Simulation summary

[DFT-r2SCAN] beta-carborundum, Ga-on-C substitution (GaC) (remark: this charge state isn't settled; may be far off, from a poor partition): Bader charge on Ga for defect charge state q = +3 = -0.24 e, Bader charge on Ga for defect charge state q = +2 = -0.40 e, Bader charge on Ga for defect charge state q = +1 = -0.70 e